Simulation summary

* LiNbO3-type lithium tantalate: DFT-PBEsol density 7.442 g/cc, average nearest-neighbor distance 1.945 angstrom, lattice constant a 5.144 angstrom, lattice parameter c 13.78 angstrom, shortest interatomic distance involving Ta 1.922 angstrom [experiment: density = 7.45 g/cm³ (3m, single crystal), a = 5.143, c = 13.756 Å (single crystal)]
* CsNa2PO4 (No. 121): DFT-r2SCAN me* 0.46 m_e
* Pt3In (No. 139), +2.4% uniaxial deformation along [110], cell otherwise fixed: DFT-r2SCAN average nearest-neighbor distance 2.846 angstrom, shortest bond length from In to its first coordination sphere 2.846 angstrom, distance from In to its farthest first-shell neighbor 2.955 angstrom
* Hf6CrSn2 (No. 189), +3.6% biaxial strain parallel to (10-10): DFT (LDA) near-Fermi-level density of states (DOS, window half-width ≈ 0.2 eV) 0.803 states/eV per atom, total energy per atom referenced to zero strain 21.34 meV/atom, average in-plane stress (tensile positive) 5.165 GPa